organosilicate glass (SiCOH) with CH3/Si = 1 (Si22C22O33H66 model), reaction Si-CH3 + NH3 → Si-NH2 + CH4 of one molecule with one Si-CH3 bond, scission of one 1.84 Å bond chosen for its low-energy product, with 3 O and 1 C around the attacked silicon and 3 H and 1 Si around the leaving carbon, whose other bonds lie 110°, 112° and 112° from it
functional: transition-state theory on r²SCAN+rVV10
remark: not checked against measurements; the glass is a bond-switching model; no tunnelling or back reaction
log10 of the pre-exponential factor in s⁻¹ at 900 °C, including the zero-point contribution: 12.4